DFT results

[r2SCAN meta-GGA] Rb2Ca2SbBi [No. 99], -1.5% uniaxial strain along [100] (remark: without LO-TO splitting): top optical phonon = 198 cm⁻¹
[HSE06 hybrid DFT] Ag2CaPbCl6 [No. 146]: calculated smallest direct gap = 4.453 eV
[r2SCAN meta-GGA] ilmenite ZnSnO3: lowest optical phonon at the zone centre (negative if imaginary) = 118.4 cm⁻¹
[DFT (PBEsol)] Li3TaSSe3 [No. 160]: bulk modulus = 10 GPa
[r²SCAN+D3(BJ)] SnReS4 [R3m]: density of states within about 0.2 eV of the Fermi level = 0.342 states/eV per atom
[DFT (PBEsol)] Ti3GaB [No. 221]: bulk modulus = 138 GPa
[WC] MgY2 [No. 123]: calculated band gap = 0.00 eV
[BEEF-vdW] SrCaSb [No. 139], at 6 GPa (remark: without LO-TO splitting): top optical phonon = 234 cm⁻¹